Simulation summary

formula	space group	case	theory	average DOS within approximately ±0.2 eV of the Fermi level [states/eV per atom]
Zr8Bi	I4/mmm	(001) surface, 6.3 Å film	HSE	0.850